Simulation summary

Mg3Au8 (C2/m, monoclinic); HSE06 hybrid DFT; density of states within about 0.4 eV of the Fermi level: 0.227 states/eV per atom
Y5O7 (C2/m, monoclinic), +4.5% uniaxial strain along [010], other dimensions held; DFT (PBEsol); density of states within about 0.4 eV of the Fermi level: 0.169 states/eV per atom; energy relative to the unstrained cell: 22.58 meV/atom; uniaxial stress, positive in tension: 11.43 GPa